Ti3TaC2Si2 (Pmm2, orthorhombic) | MS0 | ΔHf: -0.23 eV/atom
In4Ga8AsPSb10 (Cm, monoclinic) | PET-OMAD-S (machine-learned potential) | ΔHf: -0.09 eV/atom
ordered Ba0.5Ca0.5AgAs (P-3m1, trigonal) | PET-OMat-S (machine-learned potential) | ΔHf: -0.77 eV/atom
InBiOS2 (P4/nmm, tetragonal) | rev-vdW-DF2 | ΔHf: -0.91 eV/atom
Mo3TaSe4Te4 (Pm) | r2SCAN+rVV10 | ΔHf: -0.54 eV/atom
CdI2-type hafnium diselenide | WC (remark: doubtful: it includes the strain energy of another functional's geometry) | ΔHf: -1.33 eV/atom
BiIn3O7 (Cmcm, orthorhombic) | mBEEF (remark: doubtful: it includes the strain energy of another functional's geometry) | ΔHf: -1.42 eV/atom
TcAg2F6 (P-3m1, trigonal) | DFT (LDA) (remark: doubtful: it includes the strain energy of another functional's geometry) | ΔHf: -1.71 eV/atom